Calculated properties

We ran PBEsol on BaRhGa [P4/nmm, No. 129] (on the lattice of SrRhGa) and found that its min. optical phonon freq. at Γ (imag. as negative) is 62.89 1/cm.